Within HSE06 on r²SCAN geometries, an O atom (bonded to 2 Ga and 1 Zn; 3.67 Å from the defect) at interstitial H (charge +1; as a hydroxyl; nearest metals Ga at 2.4 Å, In at 2.6 Å, Zn at 2.8 Å, Ga at 3.2 Å and Zn at 3.3 Å) in InGaZnO4 (amorphous, low density, 4.75 g/cm³) (remark: such values missed their lab check; a learned potential made the glass) is found to have a nuclear quadrupole coupling constant C_Q of ¹⁷O of -5.29 MHz.

Al_{Si}–H_{i} in α-quartz SiO2 in P3_221 (charge +1, spin 1/2, about C1 symmetry, nucleus: Al with 4 O at 1.66 to 1.83 Å, part of the defect, 1.76 Å from the atom with the most spin) was studied in HSE06 (remark: HSE06, which gave the structure, may spread the hole too far; the isotropic part lacks core polarization), where its smallest-magnitude principal value of the ²⁷Al hyperfine tensor equals -31.9 MHz, its aluminum-27 A-tensor principal value ranked second by magnitude equals -34.5 MHz and its largest-magnitude principal component of A(²⁷Al) equals -35.4 MHz.